Compound; Space group; measured; Method; Formation energy [eV/atom]
palladium(IV) oxide (PdO2); #58; -; r²SCAN; -0.45
YBi3Te6; R-3m; -; r²SCAN+rVV10; -0.61
mercury diiodate (Hg(IO3)2); #143; -; r²SCAN+rVV10; -0.38
Ba4PbZr2PoO12; R3; -; r²SCANh; -2.76
ordered Ga0.25Al0.75As; #31; -; HSE06; -0.56
GaAlTe5; #82; -; r²SCAN+rVV10; -0.34
anticotunnite dilithium oxide; -; Li2O (Fm-3m): formation enthalpy -594 kJ/mol, or -2.05 eV/atom (298 K); r²SCAN; -1.89
Ir7Si; P4/mmm; -; r²SCAN; -0.06
AgAuSiSe3; #9; -; r²SCAN+rVV10; -0.28
K2NiO3; #63; -; r²SCAN+U; -1.16
Hf2Ti3GeO12; #2; -; r²SCAN; -3.22
Sc6Au5; Immm; -; r²SCAN; -0.75
CsSnH3; #160; -; r²SCAN+rVV10; -0.14
GeSi2; #166; -; r²SCAN; 0.02
LaY2Si6N11; #100; -; r²SCAN; -1.51
Zn(OH)2·H2O; #146; -; r²SCAN; -1.15
Sc3Zr5N; #156; -; r²SCAN; -0.43
Ca4PbTe5; #166; -; r²SCAN+rVV10; -1.63
MgHgCd2S4; I-42m; -; r²SCAN+rVV10; -0.85
AgCuTh2N2S2; #115; -; HSE06; -1.39
Cu2TiTa3O11; #9; -; r²SCAN+U; -2.62
RuAsSe; P21/c; -; r²SCAN+rVV10; -0.56
HgAl2O4; #227; -; r²SCAN; -2.39
Cu2ZnTiS4; #111; -; HSEsol; -0.82
Cs4TeI2; I4/mmm; -; r²SCAN+rVV10; -1.53
VCrB2; #38; -; r²SCAN; -0.67
Zr2N; #164; -; r²SCAN; -1.34
Pd6Te; #166; -; r²SCAN; -0.12
KCd3InTe5; #198; -; HSE06; -0.57
CuGe2N3; #36; -; r²SCANh; -0.04
Cs2YAuBi2; #72; -; r²SCAN; -0.61
HgGeF6; #2; -; r²SCAN; -2.25